Computed values

r2SCAN+U gives Li4Fe2O5 (lithium iron oxide) (space group Cmmm) a hole mass (along c) of 0.45 m_e, a hole mass (along a) of 0.65 m_e and a hole mass (along b) of 32 m_e. r2SCAN+rVV10 predicts that Ca3DyAs3 (calcium dysprosium arsenide) (space group Cc) has an electron density of states mass of 4.1 m_e, an effective density of conduction states at 300 K of 2.1e+20 per cm³, a distance to the next conduction band of 0.00 eV, a hole mass of 0.36 m_e, a hole density of states mass of 0.46 m_e and an effective density of valence states at 300 K of 7.9e+18 per cm³. When CaTaO2N (Pnma) is measured, the optical gap is 2.48 eV (powder, 298 K, approximate absorption onset, UV-Vis reflectance). When CaTaO2N (perovskite, Pnma) is measured, the band gap is 2.4 eV. r2SCAN meta-GGA predicts that calcium tantalum oxynitride (CaTaO2N) (space group P2_1/c) has a theoretical least direct gap of 1.59 eV and a theoretical band gap with spin-orbit coupling of 1.49 eV. HSE06 hybrid DFT gives AgBaLaSe2Te (space group Cmcm) a theoretical least direct gap of 2.08 eV, a theoretical band gap with spin-orbit coupling of 1.78 eV and a theoretical least direct gap with spin-orbit coupling of 1.91 eV. r2SCAN meta-GGA gives the Ca-Cu-Ag compound Ca3Cu8Ag (space group R3m) a formation energy of -0.08 eV per atom. r2SCAN meta-GGA predicts that Mg2VCo5B2 (magnesium vanadium cobalt boride) (space group P4/mbm) has a mean Bader basin volume (Mg) of 4.9 Å³, a mean Bader basin volume (V) of 9.9 Å³, a mean Bader basin volume (Co) of 13.7 Å³ and a mean Bader basin volume (B) of 8.5 Å³. r2SCAN meta-GGA predicts that the Zr-Co-Ru compound Zr2Co3Ru (space group P6_3/mmc) has a shear modulus of 40.7 GPa, a Young's modulus of 113 GPa, a Poisson ratio of 0.39, a density of 8.72 g/cm³, a hydrostatic bulk modulus of 167 GPa and a universal anisotropy index of 0.20. r2SCAN meta-GGA predicts that the 99Ru Mössbauer spectrum of CaRuRhC2 (space group I-4m2) has an isomer shift against Ru metal (Ru) of -0.30 mm/s, a quadrupole coupling (Ru) of 0.62 mm/s, a field gradient Vzz (Ru) of 8.00 ×10²¹ V/m² and a field gradient's asymmetry (Ru) of 0.00. r2SCAN shifted to the HSE06 gap predicts that Rb2PdO2 (space group Immm) has a refractive index at 589 nm (along a) of 2.24, a refractive index at 589 nm (along b) of 2.04 and a refractive index at 589 nm (along c) of 1.92. r2SCAN+rVV10 gives Pt2IrSe6 (platinum iridium selenide) (space group C2/m) a plasma frequency of 2.26 eV, a rms Fermi velocity of 3.67 ×10⁵ m/s, a resistivity times mean free path of 37.6 ×10⁻¹⁶ Ω m², a lowest plasma frequency of 1.40 eV, a highest plasma frequency of 2.78 eV and a resistivity times mean free path along best axis of 25.0 ×10⁻¹⁶ Ω m². r2SCAN meta-GGA predicts that MnTi4Se8 (manganese titanium selenide) (space group F-43m) has a site moments (Mn) of 4.16 μB and a site moments (Ti) of 0.51 μB. r2SCAN meta-GGA predicts that the Ti-Pd-In compound Ti3Pd2In3 (space group P-62m) has an elastic constant (C11) of 195 GPa, an elastic constant (C12) of 88.6 GPa, an elastic constant (C13) of 79.8 GPa, an elastic constant (C33) of 186 GPa and an elastic constant (C44) of 59.4 GPa. r2SCAN+U predicts that CoTa3(PO4)6 (space group P1) has an other spins edge below the valence band top of 0.01 eV and an other spins edge above the conduction band bottom of 2.29 eV. r2SCAN meta-GGA predicts that the Sr-Mg-Ag-Sn compound SrMgAgSn2 (space group I-4m2) has a mean Bader charge (Sr) of 1.41 e, a mean Bader charge (Mg) of 1.50 e, a mean Bader charge (Ag) of -0.55 e and a mean Bader charge (Sn) of -1.18 e. r2SCAN+rVV10 gives C4H14N2O6P2Zn2 (space group P2_1/c) an elastic constant (C46) of 0.7 GPa. r2SCAN meta-GGA gives Rb3PaU2O9 (rubidium protactinium uranium oxide) (space group P-3m1) a sizes of spin moments (with spin-orbit coupling, U) of 0.86 μB. r2SCAN meta-GGA predicts that the Sr-Mg-In compound Sr3Mg6In5 (space group Immm) has a nearest neighbours (In–In) of 2.92 Å, a nearest neighbours (Mg–In) of 2.92 Å and a nearest neighbours (Sr–In) of 3.48 Å. r2SCAN meta-GGA predicts that the Y-Sc-Ni-Cu compound YScNiCu (space group F-43m) has a nearest neighbours (Sc–Cu) of 2.87 Å, a nearest neighbours (Sc–Ni) of 2.87 Å and a nearest neighbours (Y–Ni) of 2.87 Å. r2SCAN meta-GGA gives the Y-Ni-Pt-In compound Y2NiPt3In2 (space group P3m1) a colour CIELAB (L*) of 77, a colour CIELAB (a*) of 3, a colour CIELAB (b*) of 8 and a colour CIELAB (C*) of 9. r2SCAN meta-GGA gives Ni3AlSi (nickel aluminum silicide) (space group C2/m) a reflectance (450 nm) of 44 %, a reflectance (550 nm) of 44 %, a reflectance (633 nm) of 53 % and a reflectance (650 nm) of 54 %. r2SCAN+U shifted to the HSE06 gap predicts that O12P3W2 (space group R-3) has a refractive index at long wavelengths of 1.90, an electronic permittivity of 3.61, a refractive index at 589 nm of 1.97, a birefringence at long wavelengths of 0.047, a birefringence at 589 nm of 0.066 and an onset of direct absorption at 1 per μm of 1.39 eV. r2SCAN+rVV10 gives C22H28N2O4 (space group P-1) a shear modulus of 6.3 GPa, a Young's modulus of 16.5 GPa, a Poisson ratio of 0.30, a density of 1.36 g/cm³, a hydrostatic bulk modulus of 12.9 GPa and a universal anisotropy index of 7.5. r2SCAN meta-GGA predicts that the Ca-Au-Sn compound CaAu2Sn2 (space group P4/nmm) has a states at the Fermi level of 0.33 per eV per atom. r2SCAN meta-GGA predicts that Ag3Cl2F6Pb (space group C2/m) has a formation energy of -1.43 eV per atom. r2SCAN+rVV10 predicts that CeS4SbTl2 (space group Imma) has a formation energy of -1.00 eV per atom. r2SCAN meta-GGA predicts that La2Pd3P4 (space group P-4m2) has an electrons per atom (filled shells, P 3p) of 3.6 and a band centre from the Fermi level (filled shells, P 3p) of -4.10 eV. r2SCAN meta-GGA predicts that Ca2Ir3As4 (calcium iridium arsenide) (space group Fmmm) has a resistivity times mean free path along worst axis of 31.5 ×10⁻¹⁶ Ω m². r2SCAN meta-GGA predicts that VMoB4 (space group Immm) has a theoretical band gap of 0.00 eV. r2SCAN meta-GGA predicts that the Ca-Tl compound CaTl3 (space group Pm-3m) has a field gradient Vzz (Ca) of 0.00 ×10²¹ V/m², a field gradient Vzz (Tl) of 16.9 ×10²¹ V/m² and a field gradient's asymmetry (Tl) of 0.00. r2SCAN shifted to the HSE06 gap gives NpTa3O10 (neptunium tantalum oxide) (space group Fddd) a refractive index at 589 nm (along a) of 2.01, a refractive index at 589 nm (along b) of 2.00 and a refractive index at 589 nm (along c) of 2.12. r2SCAN+rVV10 gives CsNa2BiBr6 (cesium sodium bismuth bromide) (space group R3) a nearest neighbours (Bi–Br) of 2.84 Å, a nearest neighbours (Na–Br) of 2.89 Å and a nearest neighbours (Cs–Br) of 3.49 Å. r2SCAN meta-GGA gives Ga3Na3O12Te2 (space group Ia-3d) a nearest neighbours (Ga–O) of 1.84 Å, a nearest neighbours (Te–O) of 1.92 Å and a nearest neighbours (Na–O) of 2.39 Å.